First-principles data

bare Co(0001), C atom (bonded to 2 H and 2 C; one of 2 alike) of intact adsorbed (benzene)(1,3-cyclohexadiene)ruthenium, coverage 1.19 per nm² by r²SCAN on r²SCAN+rVV10 geometries (remark: partly dissociated, with a bond stretched by over 18%) => ground-state q_Bader(C) 0.05 e
fluorinated monoclinic HfO2(001) with 7.6 × 10¹⁴ bridging F atoms/cm², C atom (in C5HF6O2; bonded to 3 F and C; C-F 1.32 to 1.39 Å, C-C 1.55 Å) of reacted hexafluoroacetylacetone (enol) (split into C5HF6O2 (on Hf) and H (on O)), coverage 0.95 per nm² by r²SCAN on r²SCAN+rVV10 geometries (remark: one of several forms of this termination; the surface is metastable, as it has a lower form; other products may be lower; less sure, as electrons probably drifted into a level that the hole pulls down) => final-state partial charge on C from Bader analysis, including the charge of the core hole 0.91 e, Bader electrons gained by the adsorbate upon core-hole creation (overestimates the charge transfer) 0.13
adsorbate-free Mo(110), C atom (bonded to 3 H and N) of intact adsorbed HNEtMe, coverage 0.89 per nm² by r²SCAN on r²SCAN+rVV10 geometries => ground-state q_Bader(C) 0.31 e, final-state partial charge on C from Bader analysis, including the charge of the core hole -0.82 e, Bader electrons gained by the adsorbate upon core-hole creation (overestimates the charge transfer) 0.40
OH-terminated α-cristobalite SiO2(101) bearing 4.9 single Si–OH groups per square nanometer, C atom (in a molecule with no bond to the surface; bonded to 2 H, N and C; one of 2 alike) of intact adsorbed SiH3(NEt2), coverage 0.61 per nm² by r²SCAN on r²SCAN+rVV10 geometries => ground-state q_Bader(C) 0.37 e, final-state partial charge on C from Bader analysis, including the charge of the core hole -0.73 e, Bader electrons gained by the adsorbate upon core-hole creation (overestimates the charge transfer) 0.07, range of initial-state C 1s core-level shifts among like atoms (max − min) 0.28 eV
hydroxylated monoclinic ZrO2(001), with 7.5 bridging OH per nm², C atom (in C6H16HfN2; bonded to 3 H and C; C-C 1.52 Å) of the adsorbed product of the step O-H* + O-Hf(NEtMe)3* → (O)2Hf(NEtMe)2* + HNEtMe (earlier: Hf(NEtMe)4 binds at O-H and loses NEtMe as HNEtMe), coverage 0.93 per nm² by r²SCAN on r²SCAN+rVV10 geometries (remark: the product may have lower forms) => ground-state q_Bader(C) -0.04 e, final-state partial charge on C from Bader analysis, including the charge of the core hole -1.12 e, Bader electrons gained by the adsorbate upon core-hole creation (overestimates the charge transfer) 0.13
4H-SiC (space group P63mc, No. 186), Ca atom occupying a Si lattice site, 4H polytype, charge -2, on the Si site with 4 C at 1.88 to 1.89 Å by DFT-r2SCAN => average partial charge from Bader analysis of 3 carbon atoms 2.2 Å away from the defect center -2.70 e, Bader charge on a single C atom at 2.3 Å from the defect centre -2.70 e, Bader charge on a single C atom at 3.0 Å from the defect centre -2.72 e, average partial charge from Bader analysis of 9 silicon atoms 3.1 Å away from the defect center 2.75 e, Bader charge on a single Si atom at 3.2 Å from the defect centre 2.73 e
clean β-Si3N4(10-10) surface, C atom (bonded to 3 H and C) of intact adsorbed EtOH, coverage 0.76 per nm² by r²SCAN on r²SCAN+rVV10 geometries (remark: a bond of the surface opens) => ground-state q_Bader(C) 0.00 e, final-state partial charge on C from Bader analysis, including the charge of the core hole -1.09 e, Bader electrons gained by the adsorbate upon core-hole creation (overestimates the charge transfer) 0.10
alpha-Al2O3 (space group R-3c, No. 167), C atom occupying an O lattice site, charge +4, atom: C with 2 O at 1.32 to 1.34 Å and 1 Al at 2.16 Å, part of the defect by DFT-r2SCAN (remark: metastable, as the same atoms form a lower defect) => C Bader charge q (ground state) 0.92 e